Simulation summary

| crystal | space group | theory | K0 [GPa] | expt. |
|---|---|---|---|---|
| Cd4SSe2Te | Amm2 | PET-OMat-S (machine-learned potential) | 43 | - |
| HfO8Si2Sn | I-4 | MACE-MPA-0 (machine-learned potential) | 215 | - |
| InGaNAs | Pm | SevenNet-l3i5 (machine-learned potential) | 68 | - |
| GeSi4Sn | Imm2 | GGA-PBE | 70 | - |
| ZnSiO3 | C2/m | MACE-MPA-0 (machine-learned potential) | 166 | ZnSiO3 (ilmenite): bulk modulus 216 GPa (K' assumed 4, static compression XRD) |
| BOPS3 | P1 | GGA-PBEsol | 44 | - |
| CuO2Zn | P3m1 | MACE-MPA-0 (machine-learned potential) | 126 | - |
| O4SiTi | Pmc2_1 | rigid-ion Morse (force field) | 24 | - |
| Sr3AlN3 | P63/m | PET-OMat-S (machine-learned potential) | 57 | - |
| Al6GaN8Sc | F-43m | MACE-MPA-0 (machine-learned potential) | 177 | - |
| C6NbSrTa2 | Cm | PET-MAD-S 1.6 (machine-learned potential) | 166 | - |
| NaSbSeTe | P2/m | MACE-MPA-0+D3(BJ) (machine-learned potential) | 36 | - |